First-principles data

With PET-OMAD-S (machine-learned potential), we obtain for orthorhombic AlSc₅N₆ in Cmmm an energy of formation of -1.9 eV per atom.
Calculations on W substituting for Zr (site 1 of 3) in Zr10Si7 in P-31m (1 in 30) with HSE06 yield a density of states within about 0.4 eV of the Fermi level of 0.398 states/eV per atom.